Simulation summary

r2SCAN predicts that Os on B's site in TiB2 (P6/mmm) has a Bader charge on Os of -1.47 e, a μ(Os) of 0 μ_B, an Ω_rel of 19.0 Å^3, a minimum Os-B distance of 1.97 Å and a minimum Os-Ti distance of 2.47 Å. r2SCAN predicts that Os migration by the vacancy mechanism in Ti2CN (I41/amd) (an ordered alloy, on Ti's site, paired with a vacancy of Ti) has an osmium Bader net charge in the minimum-energy state of 1.01 e, a magnetic moment of Os in the lowest-energy state of 0 μ_B, a relaxation volume Ω_rel of the lowest-energy state of -2.0 Å^3, a d_min(Os-C) in the lowest-energy configuration of 1.99 Å and a d_min(Os-N) in the lowest-energy configuration of 2.15 Å. r2SCAN predicts that an added Os atom in HfN (Fm-3m) (having taken the site of one N, which it pushed off) has a Bader charge on Os of -1.58 e, a μ(Os) of 0 μ_B, an Ω_rel of 28.7 Å^3, a minimum Os-N distance of 1.95 Å and a minimum Os-Hf distance of 2.38 Å. r2SCAN gives vacancy-mediated migration of Os in CoSi₂ (Fm-3m, no. 225) (on Co's site, paired with a vacancy of Co) an osmium Bader net charge in the minimum-energy state of -1.97 e, a magnetic moment of Os in the lowest-energy state of 0 μ_B, a relaxation volume Ω_rel of the lowest-energy state of 2.4 Å^3 and a d_min(Os-Si) in the lowest-energy configuration of 2.34 Å. r2SCAN gives Os migration by the interstitial mechanism in V2N (P-31m) a QTAIM (Bader) net atomic charge of Os at the saddle point of -0.83 e, a local magnetic moment on Os in the transition state of 0 μ_B, a transition-state relaxation volume of 16.5 Å^3, a shortest Os-N interatomic distance at the saddle point of 2.11 Å and a shortest Os-V interatomic distance at the saddle point of 2.31 Å. r2SCAN predicts that vacancy-mediated migration of Os in Mo₃Si (Pm-3n, no. 223) (on Mo's site, paired with a vacancy of Mo) has an osmium Bader net charge in the minimum-energy state of -0.82 e, a magnetic moment of Os in the lowest-energy state of 0 μ_B, a relaxation volume Ω_rel of the lowest-energy state of -7.9 Å^3, a d_min(Os-Mo) in the lowest-energy configuration of 2.53 Å and a d_min(Os-Si) in the lowest-energy configuration of 2.57 Å. r2SCAN predicts that Osᵢ migration in Mo₂C (Pbcn, no. 60) (axes a < c < b) has an osmium Bader net charge in the minimum-energy state of -0.45 e, a magnetic moment of Os in the lowest-energy state of 0 μ_B, a relaxation volume Ω_rel of the lowest-energy state of 17.1 Å^3, a d_min(Os-C) in the lowest-energy configuration of 2.21 Å and a d_min(Os-Mo) in the lowest-energy configuration of 2.29 Å.